With r²SCAN, we obtain for PbHf3C (No. 63) a lowest optical phonon frequency at Γ (imaginary shown as negative) of 71.21 cm-1. With PBEsol, we obtain for RuLaNaH6 (No. 216) (shear strain of +2.25% between the [001] and [110] directions) (remark: without LO-TO splitting) an ω_max(Γ) of 1801 cm-1. With r²SCAN, we obtain for full-Heusler Ru2TiGe a compression modulus of 250 GPa. With rVV10, we obtain for AlAgLaSi2 (No. 107) an enthalpy of formation of -0.29 eV/atom. Calculations on Ga2IrRu3Ca4Si2 (No. 42) with r²SCAN yield a volume per atom of 20.6 Å³ per atom. With mBEEF, we obtain for NiYAs (No. 194) an enthalpy of formation of -1.17 eV/atom. Calculations on InAlSTe (Pm) with PBEsol yield a CBM effective mass of 0.22 m0. Calculations on AuPt2Hf (No. 139) (biaxially strained by +1% in the (001) plane) with PET-MAD-S 1.6 (machine-learned potential) (remark: without LO-TO splitting) yield an ω_max(Γ) of 144 cm-1.